formula & symmetry & case & functional & remark & result \\
\hline
1T-hafnium(IV) selenide & - & H in an interstitial position & DFT-HSE06 & - & transition level (+/−) above E$_{v}$ 0.85 eV; transition level (+/−) below E$_{c}$ 0.33 eV \\
Ag3Sn2Ge3P6 & I-43m & S on P's site & DFT-HSE06 & further charges may be stable & transition level (+/−) above E$_{v}$ 0.45 eV; transition level (+/−) below E$_{c}$ 0.06 eV \\
Cd$_{2}$SnSiP$_{4}$ & I$\bar{4}$, tetragonal & substitutional Mn on the Sn site & r²SCAN with HSE06 band edges & further charges may be stable & donor level (+/0) above E$_{v}$ 0.32 eV; donor level (+/0) below E$_{c}$ 1.64 eV \\
cubic Y2O3 & Ia-3 & C on Y's site, site 24d at 0.28 0 0.25 & r²SCAN with HSE06 band edges & - & transition level (+/−) above E$_{v}$ 3.60 eV; transition level (+/−) below E$_{c}$ 2.05 eV; double acceptor level (−/2−) above E$_{v}$ 5.09 eV; double acceptor level (−/2−) below E$_{c}$ 0.57 eV; triple acceptor level (2−/3−) above E$_{v}$ 5.14 eV; triple acceptor level (2−/3−) below E$_{c}$ 0.51 eV \\